DFT results

crystal  symmetry  system  theory  remark  result
wurtzite GaN  P63mc  Mn on Ga's site next to Sc on Ga's site, charge +1, spin 3/2, about Cs symmetry, nucleus: Sc with 4 N at 2.04 to 2.12 Å, part of the defect, 3.16 Å from the atom with the most spin  HSE06  not checked against measurements; the sign means little, as η is near 1  eQV_zz/h at the ⁴⁵Sc nucleus 6.02 MHz; η 0.92
ordered Hf₀.₅Zr₀.₅O₂  Pc  pair made of a carbon dopant on an oxygen site and a scandium dopant on a hafnium site, polar orthorhombic phase, Hf and Zr in alternate (001) planes, charge +2, spin 1/2, on the O site with 1 Hf and 2 Zr at a mean 2.11 Å, about C1 symmetry, nucleus: Sc with 6 O at 2.04 to 2.17 Å and 1 C at 2.26 Å, part of the defect, 2.26 Å from the atom with the most spin  DD-PBE0 on HSE06 geometries  not checked against measurements  eQV_zz/h at the ⁴⁵Sc nucleus 20.6 MHz